First-principles data

| crystal | system | method | remark | result |
|---|---|---|---|---|
| Ga substituting for Ge at the interface between GeO₂ and the Ge(111) substrate | 1.79×10¹⁴ per cm² | r2SCAN | energies inside the insulator are largely the cost of charging the slab; an idealized interface; this method failed its lab check | energy on the substitutional site in the interior of Ge relative to the main interface site 0.22 eV; E(Ge site, 6th atomic layer of Ge) − E(main interface site) 0.19 eV; relative energy (Ge site in the 3rd Ge atomic layer vs. main interface site) 0.11 eV; relative energy when substituting for Ge in the first Ge atomic layer (main interface site = 0) 0.00 eV; ΔE (substituting for Ge in bulk GeO₂, relative to the main interface site) 1.46 eV |
| La incorporated on Ge or Si sites at the SiO₂/Si₀.₅Ge₀.₅(001) heterojunction interface | 1.62×10¹⁴ per cm² | HSE06 | energies inside the insulator are largely the cost of charging the slab; a lone dopant may differ; an idealized interface; this method failed its lab check | ΔE (substituting for Si in bulk Si₀.₅Ge₀.₅, relative to the main interface site) 2.61 eV; site energy w.r.t. the main interface site (substituting for Si, 1st Si₀.₅Ge₀.₅ atomic layer) 0.00 eV |
| Al in place of Si at the interface of MoSi2(110) on Si(111) | 1.95×10¹⁴ per cm² | r2SCAN | the contact is strongly strained; an idealized interface; this method failed its lab check | ΔE (substituting for Si in bulk MoSi₂, relative to the main interface site) 0.17 eV |
| interstitial Br at the Si₀.₅Ge₀.₅/Si(001) interface | 1.69×10¹⁴ per cm² | HSE06 | the alloy is an ordered stand-in | interstitial site energy in the bulk-like region of Si, referenced to the main interfacial site 0.20 eV; energy of an interstitial at the interface relative to the main interface site 0.00 eV; E(interstitial in Si₀.₅Ge₀.₅ bulk) − E(main interface site) -0.02 eV |
| Ag(110) contact on GaAs(110) with Ga replaced by Zn at the interface | 2.2×10¹⁴ per cm² | r2SCAN | an idealized interface; this method failed its lab check on Si and Ge | ΔE (substituting for Ga in bulk GaAs, relative to the main interface site) 0.66 eV; energy on the Ga site in the fifth atomic layer of GaAs relative to the main interface site 0.53 eV; energy at the Ga site in the second atomic layer of GaAs relative to the main interface site 0.23 eV; site energy w.r.t. the main interface site (substituting for Ga, 1st GaAs atomic layer) 0.00 eV |
| N impurity on a mixed (Ge,Si) site at the interface between C49-TiSi₂(010) and Si₀.₅Ge₀.₅(001) | 1.62×10¹⁴ per cm² | r2SCAN | another sort of site lies lower; an idealized interface; this method failed its lab check | energy of an interstitial at the interface relative to the main interface site -0.58 eV; ΔE (Si-substitutional, 1st atomic layer of C49-TiSi₂, vs. main interface site) 0.00 eV; relative substitution energy, Si site, C49-TiSi₂ bulk, vs. main interface site 2.27 eV; energy cost of moving the impurity from the main interface site to an interstitial site in bulk C49-TiSi₂ 1.58 eV |
| Si→B substitution at the Er₃Si₅(0001)/Si(111) junction interface | 1.3×10¹⁴ per cm² | HSE06 | another sort of site lies lower; an idealized interface; the same calculation in r2SCAN failed its lab check | energy on the substitutional site in the interior of Si relative to the main interface site 0.64 eV; relative energy (Si site in the 3rd Si atomic layer vs. main interface site) 0.00 eV; energy at the Si site in the second atomic layer of Er₃Si₅ relative to the main interface site 0.19 eV; energy of an interstitial at the interface relative to the main interface site -0.09 eV; ΔE (substituting for Si in bulk Er₃Si₅, relative to the main interface site) 0.02 eV |
| bismuth occupying the arsenic site at the boundary between the In₀.₅Al₀.₅As layer and the underlying In₀.₅Ga₀.₅As(001) | 1.44×10¹⁴ per cm² | r2SCAN | - | ΔE (substituting for As in bulk In₀.₅Ga₀.₅As, relative to the main interface site) -0.01 eV; dopant energy when replacing arsenic in the seventh atomic layer on the In₀.₅Ga₀.₅As side, referenced to the principal interface site -0.01 eV; relative energy ΔE at the substitutional As site in the third atomic layer of In₀.₅Ga₀.₅As (main interface site taken as zero) 0.00 eV; site energy w.r.t. the main interface site (substituting for As, 1st In₀.₅Ga₀.₅As atomic layer) 0.09 eV; energy at the As site in the second atomic layer of In₀.₅Al₀.₅As relative to the main interface site 0.18 eV; ΔE (substituting for As in bulk In₀.₅Al₀.₅As, relative to the main interface site) 0.18 eV |